Task: estimate the HSE06 result for F on O's site in amorphous In-Ga-Zn oxide (In:Ga:Zn = 3:1:1) (remark: a learned potential made the glass; not checked against measurements; the sites that gave a value needn't be typical).
Answer: σ(ΔE$_{rxn}$) over sites for filling V_O from ½F$_2$ (q = 0 → +1, E$_F$ = E$_C$) 0.55 eV and σ(ΔE$_{rxn}$) over sites for filling V_O from ½F$_2$ (q = +2 → +1, E$_F$ = E$_C$) 0.53 eV

Q: What does HSE06 (relaxed in HSE06) give for N-doped amorphous In-Zn-O (one N_O, In:Zn = 1:2) (remark: a learned potential made the glass; not checked against measurements, and a related check on crystals missed)?
A: The σ(ΔE$_{rxn}$) over sites for filling V_O from ½N$_2$ (q = 0 → -1, E$_F$ = E$_C$) is 0.35 eV and the σ(ΔE$_{rxn}$) over sites for filling V_O from ½N$_2$ (q = +2 → -1, E$_F$ = E$_C$) is 1.05 eV.

Task: estimate the DD-PBE0 result for Cl-doped amorphous In-Ga-O (one Cl_O, In:Ga = 1:2) (remark: a learned potential made the glass; not checked against measurements).
Answer: σ(ΔE$_{rxn}$) over sites for filling V_O from ½Cl$_2$ (q = 0 → +1, E$_F$ = E$_C$) 0.91 eV and σ(ΔE$_{rxn}$) over sites for filling V_O from ½Cl$_2$ (q = +2 → +1, E$_F$ = E$_C$) 0.80 eV

Q: What does HSE06 give for Cl-doped amorphous In-Ga-O (one Cl_O, In:Ga = 2:1) (remark: a learned potential made the glass; not checked against measurements; only 4 of 8 sites gave a value; the sites that gave a value needn't be typical)?
A: The σ(ΔE$_{rxn}$) over sites for filling V_O from ½Cl$_2$ (q = 0 → +1, E$_F$ = E$_C$) is 0.64 eV and the σ(ΔE$_{rxn}$) over sites for filling V_O from ½Cl$_2$ (q = +2 → +1, E$_F$ = E$_C$) is 0.22 eV.

Task: estimate the HSE06 result for N on O's site in amorphous In-Ga oxide (In:Ga = 3:1) (remark: a learned potential made the glass; not checked against measurements, and a related check on crystals missed).
Answer: σ(ΔE$_{rxn}$) over sites for filling V_O from ½N$_2$ (q = +2 → -1, E$_F$ = E$_C$) 0.69 eV

Q: What does HISS give for Cl-doped amorphous In-Zn-O (one Cl_O, In:Zn = 2:1) (remark: a learned potential made the glass; not checked against measurements)?
A: The σ(ΔE$_{rxn}$) over sites for filling V_O from ½Cl$_2$ (q = +2 → +1, E$_F$ = E$_C$) is 1.03 eV.

Q: What does HISS give for chlorine substituting for oxygen in amorphous indium gallium zinc oxide (In:Ga:Zn = 10:1:1) (remark: a learned potential made the glass; not checked against measurements; the sites that gave a value needn't be typical)?
A: The σ(ΔE$_{rxn}$) over sites for filling V_O from ½Cl$_2$ (q = 0 → +1, E$_F$ = E$_C$) is 1.08 eV and the σ(ΔE$_{rxn}$) over sites for filling V_O from ½Cl$_2$ (q = +2 → +1, E$_F$ = E$_C$) is 0.19 eV.

Q: What does HSE06 (relaxed in HSE06) give for chlorine substituting for oxygen in amorphous indium gallium zinc oxide (In:Ga:Zn = 2:3:1) (remark: a learned potential made the glass; not checked against measurements; the sites that gave a value needn't be typical)?
A: The σ(ΔE$_{rxn}$) over sites for filling V_O from ½Cl$_2$ (q = 0 → +1, E$_F$ = E$_C$) is 0.63 eV and the σ(ΔE$_{rxn}$) over sites for filling V_O from ½Cl$_2$ (q = +2 → +1, E$_F$ = E$_C$) is 0.57 eV.

Q: What does DD-PBE0 give for F-doped amorphous In-Zn-O (one F_O, In:Zn = 1:5) (remark: a learned potential made the glass; not checked against measurements; the sites that gave a value needn't be typical)?
A: The σ(ΔE$_{rxn}$) over sites for filling V_O from ½F$_2$ (q = 0 → +1, E$_F$ = E$_C$) is 0.15 eV and the σ(ΔE$_{rxn}$) over sites for filling V_O from ½F$_2$ (q = +2 → +1, E$_F$ = E$_C$) is 0.39 eV.

Task: estimate the HSE06 (relaxed in HSE06) result for F-doped amorphous In-Zn-O (one F_O, In:Zn = 5:1) (remark: a learned potential made the glass; not checked against measurements; the sites that gave a value needn't be typical).
Answer: σ(ΔE$_{rxn}$) over sites for filling V_O from ½F$_2$ (q = +2 → +1, E$_F$ = E$_C$) 0.50 eV and σ(ΔE$_{rxn}$) over sites for filling V_O from ½F$_2$ (q = 0 → +1, E$_F$ = E$_C$) 0.72 eV

Q: What does HSE06 (relaxed in HSE06) give for substitutional F at the O site in amorphous InGaZnO$_4$ quenched at 3 K/ps (remark: a learned potential made the glass; not checked against measurements)?
A: The σ(ΔE$_{rxn}$) over sites for filling V_O from ½F$_2$ (q = 0 → +1, E$_F$ = E$_C$) is 0.40 eV and the σ(ΔE$_{rxn}$) over sites for filling V_O from ½F$_2$ (q = +2 → +1, E$_F$ = E$_C$) is 0.69 eV.

Task: estimate the HSE06 (relaxed in HSE06) result for N on O's site in amorphous In-Ga-Zn oxide (In:Ga:Zn = 1:1:4) (remark: a learned potential made the glass; not checked against measurements, and a related check on crystals missed; the sites that gave a value needn't be typical).
Answer: σ(ΔE$_{rxn}$) over sites for filling V_O from ½N$_2$ (q = 0 → -1, E$_F$ = E$_C$) 0.59 eV and σ(ΔE$_{rxn}$) over sites for filling V_O from ½N$_2$ (q = +2 → -1, E$_F$ = E$_C$) 0.50 eV

Q: What does HISS give for N on O's site in amorphous In-Zn oxide (In:Zn = 1:1) (remark: a learned potential made the glass; not checked against measurements, and a related check on crystals missed)?
A: The σ(ΔE$_{rxn}$) over sites for filling V_O from ½N$_2$ (q = 0 → -1, E$_F$ = E$_C$) is 0.41 eV and the σ(ΔE$_{rxn}$) over sites for filling V_O from ½N$_2$ (q = +2 → -1, E$_F$ = E$_C$) is 0.64 eV.

Q: What does r²SCAN give for N on O's site in amorphous In-Ga-Zn oxide (In:Ga:Zn = 1:3:2) (remark: a learned potential made the glass; not checked against measurements, and a related check on crystals missed)?
A: The σ(ΔE$_{rxn}$) over sites for filling V_O from ½N$_2$ (q = 0 → -1, E$_F$ = E$_C$) is 0.55 eV and the σ(ΔE$_{rxn}$) over sites for filling V_O from ½N$_2$ (q = +2 → -1, E$_F$ = E$_C$) is 0.61 eV.

Task: estimate the HSE06 result for N on O's site in amorphous In-Ga-Zn oxide (In:Ga:Zn = 2:1:3) (remark: a learned potential made the glass; not checked against measurements, and a related check on crystals missed; the sites that gave a value needn't be typical).
Answer: σ(ΔE$_{rxn}$) over sites for filling V_O from ½N$_2$ (q = 0 → -1, E$_F$ = E$_C$) 0.46 eV and σ(ΔE$_{rxn}$) over sites for filling V_O from ½N$_2$ (q = +2 → -1, E$_F$ = E$_C$) 0.69 eV

Q: What does HSE06 give for fluorine substituting for oxygen in amorphous indium gallium zinc oxide (In:Ga:Zn = 4:2:3) (remark: a learned potential made the glass; not checked against measurements; the sites that gave a value needn't be typical)?
A: The σ(ΔE$_{rxn}$) over sites for filling V_O from ½F$_2$ (q = +2 → +1, E$_F$ = E$_C$) is 0.33 eV.